Crystal; Functional; Result
R-3m PdCoO2(0001) on Cc Cu2GeS3(010); r2SCAN+rVV10; "shortest interatomic distance across the interface 2.24 angstrom; interface dipole Δ -0.53 eV"
Fm-3m Cu(111) on C2/m Ga4GeO8(20-1); r2SCAN+rVV10; "shortest interatomic distance across the interface 2.02 angstrom; interface dipole Δ -0.60 eV"
P63/mmc Ti2AlC(0001) on Fdd2 Sr3P4(010); r2SCAN+rVV10; "shortest interatomic distance across the interface 2.34 angstrom; interface dipole Δ 1.96 eV"
Fm-3m Rh(100) on F-43m CdS(100); r2SCAN+rVV10; "shortest interatomic distance across the interface 2.29 angstrom; interface dipole Δ -1.36 eV"
hexagonal ScTe(10-11)/cubic MgO(100) junction; r2SCAN+rVV10; "shortest interatomic distance across the interface 2.11 angstrom; interface dipole Δ 2.09 eV"
hexagonal BeO(11-20)/SiO2(101) (I-42d) junction; r2SCAN+rVV10; shortest interatomic distance across the interface 1.52 angstrom
P6/mmm LaZn5(0001) on R-3 La4Ti3O12(0001); r2SCAN+rVV10; "shortest interatomic distance across the interface 2.06 angstrom; interface dipole Δ 2.43 eV"
hexagonal ZrNi3(10-11)/tetragonal ZnCN2(110) junction; r2SCAN+rVV10; "shortest interatomic distance across the interface 1.91 angstrom; interface dipole Δ -0.47 eV"